First-principles data

cubic CsZnCl$_3$ (space group No. 221) was studied in HSE06@PBE, where its calculated smallest direct gap equals 2.928 eV. B4 zinc oxide (ε$_{biax}$ = +3.6% in the (0001) plane) was studied in SCAN, where its calculated smallest direct gap equals 1.190 eV. Experiment gives unstrained ZnO (wurtzite, P63mc) a band gap of 3.35 eV (300 K, direct). Within HSE06@PBE, lithium niobite (LiNbO$_2$) (ε$_{biax}$ = -1.5% in the (0001) plane) is found to have a calculated smallest direct gap of 2.552 eV. zinc-blende boron arsenide (ε$_{biax}$ = -1.6% in the (111) plane) was studied in BLYP, where its calculated smallest direct gap equals 3.025 eV. In the lab, unstrained BAs (F-43m) shows a smallest direct gap of 4.12 eV (298 K, ellipsometry).